First-principles data

- PdK2 (space group P6/mmm, #191): rMS-RPBEl volume 33.2 Å³ per atom
- IrPt9Mg2 (space group P4/mmm, #123): DFT-LDA density of states within about 0.4 eV of the Fermi level 0.983 states/eV per atom
- CdSrF4 (space group Cmcm, #63), using the SrCaF4 cell parameters: HSE06 hybrid DFT calculated smallest direct gap 5.595 eV
- ordered Li2Sn0.5Si0.5S3 (space group P1, #1), under uniaxial strain of +4.5% in the [100] direction: HSE06 hybrid DFT onset of strong absorption (10 per μm) 3.772 eV, reflectance at 589 nm 13.50 %, refractive index at 589 nm 2.162, extinction coefficient at 589 nm 0.000, refractive index at 193 nm 2.596, extinction coefficient at 193 nm 1.025
- Bi2Si3O9 (space group P6_3/m, #176), under uniaxial strain of -1.2% in the [1-100] direction: HSE06 hybrid DFT calculated band gap 5.01 eV
- FeRe7 (space group Fm-3m, #225), using the Mn7Fe cell parameters: MACE-MPA-0 (machine-learned potential) bulk modulus 1053 GPa
- FeGe2 (space group P4/mmm), spins alternating (110) planes: HSE06 hybrid DFT net magnetic moment 0.00 μB per atom
- CsCdCoH6 (space group P312): DFT (PBEsol) bulk modulus 35 GPa
- D019 Ir3Mo, under uniaxial strain of +3% in the [1-100] direction: HSE06 hybrid DFT calculated band gap 0.00 eV
- ScSbGa2O6 (space group R3, #146), using the ScSbIn2O6 cell parameters: DFT (PBEsol) mean electron effective mass 0.93 electron masses
- CdMgSeTe (space group R3m): GW (G0W0@HSE06) calculated band gap 2.30 eV
- Zn2NiSc3 (space group P-3m1, #164): RPA@r2SCAN formation energy -0.39 eV per atom